Relaxed structures from a DFT study of Mg on Hf's site next to W on Hf's site in HfO2 (P21/c)

They can include metastable forms, forms that only their symmetry keeps from distorting, and reference structures, such as a clean host or a free molecule. Many lattices were held, and may come from another functional. Learned potentials proposed many of the starting structures, and made any amorphous part.

A supercell with the defect (46 Hf, 1 Mg, 96 O and 1 W atoms, charge +1, net moment 1 μB), relaxed in HSE06:
144
Lattice="-4.2489 10.3633 -5.2169 4.2489 10.3633 5.2169 11.0918 -5.1816 -5.2374" pbc="T T T"
Mg 7.693 5.211 -8.921
O 6.199 6.565 -7.853
O 6.607 3.809 -7.715
O 6.74 8.907 -7.615
O 8.477 0.893 -7.056
O 8.491 11.224 -7.056
O 3.375 6.063 -7.048
O 8.441 6.225 -6.931
Hf 5.086 4.946 -6.796
Hf 5.091 10.125 -6.741
Hf 7.289 2.383 -6.329
Hf 2.19 7.547 -6.305
W 7.313 7.493 -6.346
O 8.856 8.613 -6.056
O 9.016 -1.703 -6.025
O 3.9 3.463 -6.024
O 8.989 3.515 -6.016
O -1.212 8.654 -6.01
O 3.906 8.653 -6.006
O 10.817 -3.865 -5.409
O 10.85 1.256 -5.354
O 10.821 6.44 -5.359
O 5.84 6.499 -5.424
O 10.847 11.597 -5.36
O 5.749 1.263 -5.346
O 0.638 6.438 -5.337
O 0.61 11.634 -5.332
O 5.738 11.59 -5.335
O 6.192 3.959 -5.11
O 1.101 9.116 -5.102
O 6.263 9.05 -5.133
O 7.981 6.948 -4.502
O 8.055 1.721 -4.429
O 2.969 6.872 -4.438
O -2.165 12.022 -4.375
O 2.927 12.081 -4.432
O 8.054 12.068 -4.443
Hf 9.793 -2.446 -4.162
Hf 9.763 2.802 -4.153
Hf 9.778 13.185 -4.163
Hf 4.643 2.8 -4.148
Hf -0.503 8.03 -4.121
Hf 4.645 8.007 -4.136
Hf 9.761 7.974 -4.134
Hf -0.369 13.211 -4.136
Hf 4.648 13.168 -4.139
Hf 6.909 0.203 -3.701
Hf 12.005 0.226 -3.723
Hf 1.749 5.408 -3.705
Hf 6.869 5.372 -3.687
Hf 11.988 5.388 -3.708
Hf 1.76 10.578 -3.696
Hf 6.887 10.577 -3.704
Hf 11.969 10.584 -3.719
Hf 6.862 15.76 -3.703
O 8.667 -0.881 -3.409
O 3.456 4.286 -3.399
O 8.588 4.323 -3.428
O -1.614 9.524 -3.359
O 3.475 9.489 -3.414
O 8.59 9.473 -3.425
O 3.475 14.674 -3.417
O 8.581 14.678 -3.431
O 5.311 6.504 -2.768
O 10.4 6.513 -2.751
O 5.333 1.327 -2.733
O 10.44 1.292 -2.742
O 0.191 6.531 -2.727
O 0.198 11.716 -2.72
O 5.309 11.696 -2.734
O 10.416 11.678 -2.75
O 5.304 16.883 -2.733
O 5.798 -1.337 -2.502
O 5.787 3.849 -2.504
O 10.879 3.829 -2.518
O 0.644 3.853 -2.492
O 0.693 9.044 -2.476
O 5.78 9.027 -2.51
O 10.898 9.018 -2.52
O 0.676 14.222 -2.504
O 5.777 14.213 -2.499
O 2.497 0.885 -1.765
O 7.638 0.856 -1.813
O 12.713 6.05 -1.836
O 2.504 6.059 -1.827
O 7.635 6.078 -1.847
O 2.504 11.239 -1.814
O 7.619 11.235 -1.829
O 2.499 16.434 -1.821
Hf 4.223 -0.221 -1.527
Hf -0.92 4.974 -1.525
Hf 4.201 4.956 -1.537
Hf 9.339 4.963 -1.536
Hf -0.874 10.122 -1.541
Hf 4.222 10.152 -1.528
Hf 9.339 10.154 -1.541
Hf -0.9 15.337 -1.541
Hf 4.211 15.339 -1.528
Hf 1.277 2.382 -1.124
Hf 6.455 2.364 -1.104
Hf 11.553 2.366 -1.089
Hf 1.33 7.552 -1.093
Hf 6.448 7.562 -1.098
Hf 11.564 7.556 -1.098
Hf 1.323 12.727 -1.086
Hf 6.437 12.738 -1.092
Hf 1.306 17.947 -1.07
O 3.027 3.469 -0.766
O 8.157 3.461 -0.819
O 13.232 3.474 -0.823
O 3.044 8.646 -0.799
O 8.16 8.656 -0.806
O 3.017 13.842 -0.799
O 4.884 6.442 -0.132
O 9.994 6.437 -0.129
O 4.868 11.621 -0.125
O 5.372 3.936 0.103
O 10.457 3.914 0.103
O 0.235 9.099 0.105
O 5.358 9.113 0.104
O 10.478 9.111 0.104
O 0.14 14.272 0.085
O 5.337 14.285 0.112
O 0.194 19.44 0.065
O 0.258 3.91 0.158
O 2.085 6.867 0.786
O 7.195 6.908 0.78
O 12.306 6.889 0.781
O 2.05 12.081 0.791
O 7.183 12.07 0.794
O 2.052 17.273 0.803
Hf 3.79 7.996 1.075
Hf 8.908 8.001 1.074
Hf 3.772 13.175 1.071
Hf 6.029 5.425 1.525
Hf 6.005 10.573 1.521
O 2.581 4.224 1.827
O 2.603 9.481 1.809
O 7.725 9.495 1.818
O 2.587 14.67 1.807
O 4.412 6.497 2.493
O 4.451 11.7 2.471
O 4.921 9.028 2.699
Hf 3.36 10.147 3.714
